Computed values

When copper at the gallium position in cubic ordered Ga0.875Al0.125As (F-43m) is calculated with r²SCAN, against HSE06's band edges, the energy of the defect's acceptor level (E_VBM = 0) is 0.14 eV and the distance of the deepest charge transition level from the closer band edge is 0.62 eV.
When magnesium at the arsenic position in rhombohedral As2Te2Se (R-3m) is calculated with a hydrogen-like model (on r²SCAN+rVV10's band mass) (remark: a hydrogen-like estimate), the energy of the defect's acceptor level (E_VBM = 0) is 0.00 eV and the distance of the deepest charge transition level from the closer band edge is 0.00 eV.
When interstitial carbon in orthorhombic Cd2GeAs4 (Pnma) is calculated with r²SCAN, against HSE06's band edges, the energy of the defect's acceptor level (E_VBM = 0) is 0.33 eV and the distance of the deepest charge transition level from the closer band edge is 0.33 eV.
We ran r²SCAN, against HSE06's band edges on lutetium at the hafnium position in tetragonal strontium hafnium oxide and found that its energy of the defect's acceptor level (E_VBM = 0) is 1.19 eV and its distance of the deepest charge transition level from the closer band edge is 1.19 eV.